Computed values

Q: What does r²SCAN+D3(BJ) give for GeO₄Ti in #186?
A: The volume is 22.5 Å³ per atom.

Task: estimate the PBE result for Nb5C2N3 in Immm (-2.4% biaxial strain in the (001) plane).
Answer: volume 10.7 Å³ per atom